Task: estimate the LAK on r²SCAN geometries result for an O atom (bonded to 2 Ga and 1 Zn; 2.75 Å from the defect) at an O vacancy holding two H (charge +2; as one H on metal and a hydroxyl; the missing O was bonded to 2 Ga and 1 Zn; nearest metals Ga at 1.8 Å, Zn at 2.0 Å, Ga at 2.7 Å, Zn at 3.1 Å and Zn at 3.6 Å) in InGaZnO4 (amorphous, low density, 5.24 g/cm³) (remark: such values missed their lab check; a learned potential made the glass).
Answer: ¹⁷O C_Q -4.59 MHz